Simulation summary

[r²SCAN+rVV10] σ-Ni2P2O7 [#14], neutral v_Ni defect, 44-site supercell (remark: not the ground state): M_tot per cell = 15.92 μB, max. atomic spin moment ms = 1.922 μB
[PBEsol+SOC] trigonal lithium barium indium chloride LiBaInCl6 [#149], Se_Cl defect, Se doping level: 16.7%: M_tot per cell = 0.987 μB, max. atomic spin moment ms = 0.476 μB, maximum on-site orbital magnetic moment (absolute value) = 0.022 μB
[MVS] tetragonal barium lanthanum zinc oxide BaLa2ZnO5 [#140], Au_Zn defect, 1/4 substitution: M_tot per cell = 1 μB, max. atomic spin moment ms = 0.415 μB
[PBEsol] orthorhombic vanadium nickel silicide V3Ni4Si4 [#71], Ge_Si defect (8-fold site), 1/12 substitution (remark: doubtful): M_tot per cell = 2.123 μB